Calculated properties

formula & space group & case & functional & remark & result \\
\hline
diamond (C) & - & interstitial H, electrically neutral, paramagnetic with 1 unpaired e⁻ & HSE & from a small supercell, whose images affect the defect strongly & H-C bond length (2 nearest C atoms) 1.12 Å; stretching force constant between hydrogen and each of its 2 nearest carbon atoms 4.4 eV/Å²; distance from H to each of its 3rd to 8th closest C neighbors 1.99 Å; spring constant for stretching between hydrogen and the 3rd to 8th closest carbon atoms 4.2 eV/Å² \\
4H-SiC & P63mc & interstitial H, polytype 4H, total charge Q = +1 & r²SCAN & - & shortest H–C interatomic distance 1.12 Å; shortest H–Si interatomic distance 1.73 Å; H–C distance to the 2nd nearest C atom 2.04 Å; H–Si distance (2nd to 3rd nearest Si atoms) 2.11 Å; distance from H to each of its 3rd to 4th closest C neighbors 2.42 Å \\